Calculations on the GaZnHf$_{4}$ (101) surface in P4/mcc (6.1-Å-thick slab) with HSE03 yield a vacuum work function of 3.8 eV.

Calculations on an atomically thin sheet of TiHf$_{2}$Se$_{6}$ in P$\bar{3}$1m (2 monolayers) with LDA yield a vacuum work function of 5.5 eV.

With r²SCAN, we obtain for the (100) surface of TiPd2Sn in I4/mmm (4.3 Å film) a vacuum work function of 4.4 eV.

With r²SCAN, we obtain for the (10-10) surface of Sc2Se in P63/mmc (9.2 Å film) a vacuum work function of 2.8 eV.

With r²SCAN, we obtain for the Ni$_{4}$Mo (100) surface in I4/m (5.7-Å-thick slab) a vacuum work function of 4.9 eV.

With r²SCAN, we obtain for the (110) surface of Li2ZnSi in F-43m (6.3 Å film) a vacuum work function of 3.1 eV.

Calculations on the Ni$_{6}$Fe$_{5}$Ge (001) surface in Immm (10.5-Å-thick slab) with r²SCAN yield a vacuum work function of 4.7 eV.

With r²SCAN+D3(BJ)-ATM+SOC, we obtain for the AlIn$_{2}$ (001) surface in C2/c (11.1-Å-thick slab) a vacuum work function of 4.0 eV.